formula, symmetry, method, remark, E_form [eV atom⁻¹]
triclinic KRbAl2As2O, P-1, SevenNet-0+D3(BJ) (machine-learned potential), -, -1.08
rhombohedral Hf2ZnC, R-3m, PET-MAD-S 1.6 (machine-learned potential), -, -0.69
Ru3Rh5, Pmm2, DFT (r2SCAN), -, 0.01
tetragonal LaYBi, I4/mmm, r2SCAN+SOC, doubtful: it includes the strain energy of another functional's geometry, -0.79
Tc2PdPtO8, P-1, AM05, doubtful: it includes the strain energy of another functional's geometry, -1.02
Sb2SnTeSe4, P1, r2SCAN+D3(BJ), -, -0.19
orthorhombic Mg8Au3Sn2, Cmmm, DFT (r2SCAN), -, -0.37
monoclinic Sr3In2As4, C2/m, DFT (r2SCAN), -, -1.02
tetragonal PuPd2Si2, I4/mmm, DFT (PBEsol), not the ground state, -0.83
TaRu5Si4, P4/mmm, vdW-DF-C09, doubtful: it includes the strain energy of another functional's geometry, -0.60
LaIrCoP2, I-4m2, DFT (r2SCAN), -, -1.02
monoclinic LaVO4, P2_1/c, r2SCAN+D3(BJ)-ATM, -, -3.29
monoclinic SrCa5O6, C2/m, DFT (r2SCAN), -, -3.16
orthorhombic Cs3NaTe4, Immm, DFT (PBEsol), -, -0.78
monoclinic Ba2Sr8Mg, C2/m, r2SCAN+SOC, doubtful: it includes the strain energy of another functional's geometry, 0.03
Nb2AsP, Imm2, DFT (PBEsol), -, -0.92
rhombohedral CdGeO3, R-3c, DFT (r2SCAN), -, -1.59
trigonal BaMgCu2Si2, P-3m1, DFT (r2SCAN), -, -0.29
orthorhombic CoPt2Ni, Pmm2, rev-vdW-DF2, doubtful: it includes the strain energy of another functional's geometry, -0.04
hexagonal Rb3OI, P6_3/mmc, MS-PBEl, doubtful: it includes the strain energy of another functional's geometry, -1.20
hexagonal Mg2CuAl, P6_3/mmc, hybrid DFT (HSE06), doubtful: it includes the strain energy of another functional's geometry, -0.08
orthorhombic TaRhSi, Pnma, PET-OMat-S (machine-learned potential), -, -0.83
monoclinic Y3Sc3In2N8, P2/m, DFT (PBEsol), -, -1.40
monoclinic Cd3ZnTe4, Cm, hybrid DFT (HSE06), doubtful: it includes the strain energy of another functional's geometry, -0.57
hexagonal MnCuGa, P6_3/mmc, SevenNet-0 (machine-learned potential), -, -0.07
monoclinic MgCdHg3O5, Cm, optPBE-vdW, -, -0.94
rhombohedral TaTi3V6W2, R3m, DFT (PBEsol), -, -0.01
hexagonal CsSmS2, P6_3/mmc, TM, -, -1.81
tetragonal ZrInAl2, I-4m2, PET-MAD-S 1.6 (machine-learned potential), -, -0.42
tetragonal Hf8Si, I4/mmm, DFT (LDA), doubtful: it includes the strain energy of another functional's geometry, -0.11
Mg4Ag3Ge, R-3m, DFT (r2SCAN), -, -0.17
monoclinic Ti4TaAl5, P2/m, DFT (PBEsol), -, -0.38